We ran HSEsol on the (0 1 0) GdRu<sub>2</sub>B<sub>2</sub> surface (space group Fddd) (8.9 Å thick layer) (remark: doubtful: it includes the strain energy of another functional's geometry) and found that its surface energy σ is 2.37 J/m^2.
We ran DFT-LDA on Pt3Pd (space group P63/mmc) (remark: doubtful: it includes the strain energy of another functional's geometry) and found that its ΔE<sub>f</sub> is 0.05 eV atom⁻¹.
We ran PET-OMAD-S (machine-learned potential) on the (110) surface of WPd5Cu4 (space group P4/mmm) (7.9 Å film) and found that its surface energy σ is 1.94 J/m^2.
We ran BEEF-vdW on a rubidium-for-potassium substitution in KIO$_{3}$ (space group R3c, no. 161) (1 out of 6) and found that its calculated largest E<sub>g</sub> near the Fermi energy is 3.058 eV and its calculated E<sub>LUMO</sub> − E<sub>HOMO</sub> is 3.058 eV. Experimentally, undoped KIO3 (P1) has an optical gap of 4.02 eV (single crystal, 298 K, optical absorption edge).